Simulation summary

A vacancy of Si in α-quartz SiO2 in P3221 (net spin 0 μB at charge 0 and 1 μB at charge -1, in a metastable form at charge -1) was studied in HISS + one-dimensional multiphonon theory with HSE06 coupling (remark: a lower electronic state was found; one charge is never the lowest (negative U); one vibration describes it poorly; from an extrapolated curve; such values missed their lab check badly, and real capture can be far faster), where its direct nonradiative multiphonon electron capture cross section at T = 300 K, initial charge state 0 equals 3.8e-15 cm².

Within RPBE ΔSCF on r²SCAN+rVV10 geometries, a surface Ru atom (bonded to 9 Ru, and to O of the adsorbate; level with the adsorbate-free surface's top heavy atom) beside reacted SOCl2 (split into OS (on Ru) and 2 × Cl (on Ru)) on clean Ru(0001) (coverage 0.99 per nm²) (remark: other products may be lower) is found to have a Ru 3d5/2 BE (vs. EF, one-point calibration to experiment) of 279.93 eV and a XPS chemical shift of Ru 3d5/2 from the substrate component of -0.07 eV.

Within r²SCAN-D4//ωB97X-D3(BJ), dissociative ionization of gaseous WCl5 into WCl4 + Cl⁺ + 2 e⁻ by electron impact (remark: not checked against measurements) is found to have a thermochemical threshold at 0 K of 15.95 eV.

Within ωB97M-V//ωB97X-D3(BJ), the gas-phase dissociation TeH(OSiMe3)⁻ → TeH + OSiMe3⁻ (remark: not checked against measurements) is found to have a 0 K dissociation energy of 0.75 eV.

a slab model of the antipolar orthorhombic Pbca ZrO2 (100) surface (free-standing, 6 cation layers) (indexed on a 10.1 × 5.3 × 5.1 Å cell, with 2 × (O added as a peroxide) on each face per 27 Å² cell) was studied in r²SCAN+rVV10 (remark: not checked against measurements), where its in-plane surface stress τ in the direction of the 5.08 Å cell vector (positive in tension) equals -1.82 N/m, its τ⊥ (surface stress normal to the 5.08 Å cell edge, tension positive) equals -0.26 N/m and its absolute shear surface stress along the 5.08 Å lattice vector equals 0.00 N/m.

An In atom (bonded to 6 O; 2.68 Å from the defect) at interstitial H (charge +1; as a hydroxyl; nearest metals Zn at 2.4 Å, In at 2.7 Å, In at 2.7 Å, Zn at 2.8 Å and In at 2.9 Å) in amorphous In-Zn oxide (In:Zn = 2:1) was studied in HSE06 on r²SCAN geometries (remark: such values missed their lab check, which had only other elements; a learned potential made the glass; includes a lasting rearrangement of the glass), where its indium-115 quadrupolar coupling C_Q equals 149 MHz.

the reaction N2H4* + Br* → NH2NH* + HBr* on Mo(110) precovered with 5.3 Br per nm² (1.12 nm² cell) was studied in RPBE//rev-vdW-DF2 (remark: the layer rearranges into a higher form than its reference, and a lower one may exist; a lower minimum lies just before the saddle), where its activation energy relative to the separately adsorbed reactants equals 1.77 eV.

Os4BaSb12 in Im-3, no. 204 (r2SCAN structure) was studied in r²SCAN+SOC + Boltzmann transport with a constant mean free path (remark: the same calculation in r2SCAN missed its lab check), where its ordinary Hall effect (OHE) coefficient at 295 K (weak field, negative for electrons) equals 3.16 ×10⁻¹⁰ m³/C.

Within rev-vdW-DF2//r²SCAN+rVV10, atomic H adsorbed on bare Cu2O(111) (coverage 0.81 per nm²) (remark: not checked against measurements; distant slab atoms move, so it may depend on the cell's size; the surface is metastable, as it has a lower form) is found to have an Ead (negative values indicate attraction to the surface) of -2.33 eV and an adsorption energy per half H2 molecule consumed, free H2 as reference of 0.10 eV.

The reaction SiCl2* → SiCl* + Cl* (decomposition of an adsorbed fragment; the group's Cl moves to a surface Si atom that is two bonds from its site) bridging the two atoms of one dimer (Si and Si) on otherwise bare Si0.5Ge0.5(001)-2×1 surface, biaxially strained by −2.0% to match the in-plane lattice of Si (2.36 nm² cell) was studied in HSE06-D3(BJ)//r²SCAN+rVV10 (remark: r2SCAN+rVV10 missed its lab check on barriers; one random arrangement of the alloy), where its energy barrier equals 0.61 eV and its ΔE‡_rev equals 0.56 eV.

Within rev-vdW-DF2, the reaction Ir(CH2CHCHCH2)(Cp)* + O* → Ir(CH2CHCHCH2)* + cyclo[CH(O)CHCHCHCH]* on Ir(111) (remark: this method missed its lab check; the path may rise further; only an estimate, as no saddle converged) is found to have an activation energy relative to the separately adsorbed reactants of 0.96 eV.

Within rev-vdW-DF2 with HSE06 band edges, interstitial Ta in zinc-blende AlAs in F-43m (with the pure elements as reservoirs) (remark: a lower state may be missing; not checked against measurements) is found to have an energy of defect formation with the Fermi level at the gap centre of 3.78 eV and a favoured charge state with the Fermi energy at the middle of the band gap of 1 e.

Within rev-vdW-DF2, adsorbed I2 on Ni/Si-terminated NiSi(111) (remark: some starts fell apart, so it may be short-lived) is found to have a ΔE_ZPE upon adsorption of 0.01 eV, a Bader net charge Q_ads of -0.29 e, a Δφ on adsorption at 1.16 nm² per adsorbate of 0.95 eV and a highest harmonic wavenumber of the adsorbate of 127 cm⁻¹.

Within r²SCAN+rVV10, the ligand transfer F* + Hacac → acac* + HF, which hands acac to a top Al atom (originally bonded to 2 O and 2 F) on fluorinated α-Al2O3 (0001) surface with an F coverage of 10.2 nm⁻² (1.37 nm² cell) (remark: the starting site has a lower form) is found to have a ΔZPE of activation from the adsorbed state of -0.13 eV, a ΔZPE of the transition state relative to the separated reactants of -0.04 eV, a ZPE contribution to the adsorption energy of the unreacted adsorbed state of 0.09 eV and a reaction ZPE change, ΔZPE_rxn (separated products minus separated reactants) of -0.03 eV.

Silicon atoms randomly occupying rhodium lattice sites in rhodium monosilicide in Pnma, no. 62 (12.0 per 100 lattice sites, or 24% of the Rh sites) was studied in PBEsol (remark: a cell changed shape, which a film might not allow), where its typical Rh–Rh nearest-neighbor distance equals 2.83 Å, its typical separation of Rh from its nearest Si neighbour equals 2.36 Å and its typical Si–Si nearest-neighbor distance equals 2.48 Å.

a single Mo adatom on a coherently strained Zn bilayer on a substrate of Cu(111) was studied in transition-state theory on RPBE with r²SCAN+rVV10's prefactor (remark: not checked against measurements; the adatom is metastable, as it's lower once it enters or rearranges the surface; functionals disagree on its spin; the added element's arrangement is assumed), where its rate constant k_hop(25 °C) per path, easiest direction equals 18000 s⁻¹, its rate constant k_hop(100 °C) per path, easiest direction equals 990000 s⁻¹, its rate constant k_hop(250 °C) per path, easiest direction equals 9.9e+07 s⁻¹ and its rate constant k_hop(400 °C) per path, easiest direction equals 1.3e+09 s⁻¹.

SiIOCH(CH2N(CH3)2)(CH3)* on NiSi2(111) (Si-terminated) was studied in optB88-vdW//rev-vdW-DF2 (remark: the same calculation in rev-vdW-DF2 missed its lab check), where its formation energy (against CH4(g), NH3(g), H2O(g), SiH4(g), HI(g) and H2(g)) equals 1.70 eV.

Within r2SCAN, an In atom (bonded to 6 O; 3.81 Å from the defect) at an O vacancy (charge +2; the missing O was bonded to 3 In and 1 Zn; nearest metals In at 2.4 Å, In at 2.6 Å, Zn at 2.6 Å, In at 2.7 Å and In at 3.3 Å) in amorphous In-Ga-Zn-O (In:Ga:Zn = 4:1:1) (remark: such values missed their lab check, which had only other elements; a learned potential made the glass) is found to have an indium-115 quadrupolar coupling C_Q of 127 MHz and a quadrupolar asymmetry parameter ηQ of 0.52.

C-site Si in cubic titanium monocarbide was studied in PBEsol (remark: not checked against measurements), where its Ω_rel equals 10.6 Å3, its biaxial strain coefficient of the formation energy, (001) plane, tensile strain positive equals -274 meV/% and its slope of defect formation energy vs. axial tensile strain, uniaxial stress in the [100] direction equals -112 meV/%.

Within rev-vdW-DF2 on r²SCAN+rVV10 geometries, one Mo atom on suspended single-layer 1T-PtSe2 with a closest-spaced pair of V_Se, one per face (remark: not checked against measurements; may not be converged; a trap on the path costs more to leave; leaving the opening costs more) is found to have a barrier to cross the sheet from its landing position of 0.23 eV.

HF surface species on a NbSi2(10-12) slab with silicon termination was studied in optB88-vdW//rev-vdW-DF2 (remark: the same calculation in rev-vdW-DF2 missed its lab check on binding energies), where its ΔG_ads (harmonic approximation, 200 °C, 10 Pa) equals 0.70 eV, its ΔG_ads (harmonic approximation, 300 °C, 10 Pa) equals 0.89 eV and its ΔG_ads (harmonic approximation, 400 °C, 10 Pa) equals 1.07 eV.

Within ωB97M-V//r²SCAN+rVV10, the reaction O-[C4H12NSi]* + HfCl4 → O-HfCl3* + [C4H12NSi]Cl at a full inhibitor layer of bis(dimethylamino)dimethylsilane (bound by SiMe2(NMe2)2 + H* → SiC4H12N* + C2H7N; 1.7 per nm²) on a-HfO2 slab with 6.7 surface OH per nm² (1.19 nm² cell) (remark: not checked against measurements; one patch of a glass that a learned potential made) is found to have a reaction energy from the separated reactants to the adsorbed products of -0.41 eV and a reaction energy from the separated reactants to the separated products of 0.20 eV.

polar orthorhombic (Pca21) ZrO2 with Y on 12.5% of the cation sites and compensating vacancies on 3.12% of the O sites, with the dopants clustered on neighbouring sites (stress-free, Zr28Y4O62 cell, single domain, axis 1 the long one and 3 along the polarization as counted from fluorite) was studied in PBEsol (remark: not checked against measurements; the polar phase is strongly distorted), where its elastic constant C11 equals 327 GPa, its elastic constant C22 equals 381 GPa, its elastic constant C33 equals 378 GPa, its elastic constant C23 equals 135 GPa, its elastic constant C13 equals 111 GPa and its elastic constant C12 equals 134 GPa.

Within ωB97M-V//r²SCAN+rVV10 with a CCSD(T) cluster correction, the reaction PH3(g) + H* → PH2* + H2(g) (exchange with a surface group; the two bonds swap partners) at a surface Sn atom next to Ge on H-covered Ge(001)-2×1 (2.56 nm² cell) (remark: not checked against measurements) is found to have a transition-state energy relative to the adsorbed state of 2.10 eV, a transition state energy with respect to the isolated reactants of 1.88 eV, a reverse barrier height with respect to the products in their adsorbed state of 2.33 eV and an overall activation energy, largest rise from any state to a later one, with desorption included of 2.10 eV.

the aqueous cleavage of the Ge-O bond of GeF3-OSiH3 (a cluster model of SiGe's oxide) by F⁻ (3 further explicit waters, etchant at 1 mol/L, associative path) was studied in ωB97M-V/C-PCM//B3LYP-D4 (remark: this method missed its lab check; no saddle was found, so a constrained structure stands in for it; in ωB97M-V/SMD it lies below a neighboring minimum, so is no barrier from that side), where its Gibbs free energy of the first transition state (Ge-O bond formation and H transfer) relative to the separated reactants at 25 °C equals 42.6 kJ mol⁻¹.

gaseous NiCpH⁺ (doublet, rearranged, cation of: (cyclopentadienyl)hydridonickel) was studied in ωB97X-D3(BJ), where its shortest nickel–carbon distance equals 2.110 Å and its shortest nickel–hydrogen distance equals 2.718 Å.

Within r²SCAN+rVV10//rev-vdW-DF2, cyclo[CCCCHCH] adsorbed on Al/Ir-terminated IrAl(110) (remark: the same calculation in rev-vdW-DF2 missed its lab check) is found to have a formation energy relative to CH4(g) and H2(g) of 8.59 eV.

Si3Ge:Ga (P-4m2, 12.5% of Ge sites, [Ga] = 1.5×10²¹ cm⁻³) (ordered alloy, periodic array of neutral dopants, at the undoped r2SCAN lattice, no spin-orbit coupling) was studied in r2SCAN (remark: the same calculation in HSE06 missed its lab check), where its optical hole mass with EF shifted rigidly in the undoped host bands to give the same hole count equals 0.373 m0 and its unscreened Drude plasma frequency of the pure host with equivalent rigid-band hole doping equals 2.36 eV.

heavily hafnium-doped ZnO (P63mc, 2.78% of the zinc replaced, 1.2×10²¹ dopant atoms/cm³) (periodic array of neutral dopants, at the undoped r2SCAN lattice, no spin-orbit coupling) was studied in r2SCAN (remark: not checked against measurements), where its penetration of the Fermi level into the conduction band equals 1.650 eV.

One He atom in hydrogenated a-SiCN containing 39 atom % H (Si36N22C28H54 supercell) (at one cell's bottleneck, centred 1.96 Å from the nearest atom of the undisturbed glass, closest contact He to H 2.09 Å) was studied in transition-state theory on r²SCAN+rVV10 (remark: not checked against measurements; the glass is a bond-switching model; uncertain by an order of magnitude or more; a real film may be far more permeable), where its log₁₀[P/(mol m⁻¹ s⁻¹ Pa⁻¹)] (that cell, dilute gas, 25 °C) equals -14.8, its log₁₀[P/(mol m⁻¹ s⁻¹ Pa⁻¹)] (that cell, dilute gas, 200 °C) equals -14.1 and its log₁₀[P/(mol m⁻¹ s⁻¹ Pa⁻¹)] (that cell, dilute gas, 400 °C) equals -13.7.

A Ga atom (bonded to 4 O; 4.00 Å from the defect) at an O vacancy holding one H (charge +1; as H on metal; the missing O was bonded to 3 In; nearest metals In at 2.0 Å, In at 2.2 Å, In at 2.3 Å, Ga at 3.2 Å and Zn at 3.6 Å) in low-density amorphous InGaZnO4 (4.75 g/cm³) was studied in r2SCAN (remark: such values missed their lab check; a learned potential made the glass), where its ⁷¹Ga quadrupole coupling C_Q (eQV_zz/h) equals 11.3 MHz and its quadrupolar asymmetry parameter ηQ equals 0.65.

the reaction Al(N(CH3)2)2(acac)* → Al(N(CH3)2)2* + acac* on Al/Ni-terminated NiAl(110) (acac: acetylacetonate) was studied in RPBE//rev-vdW-DF2 (remark: this method puts whole depositions too far uphill), where its energy of reaction with all species adsorbed separately equals 0.53 eV.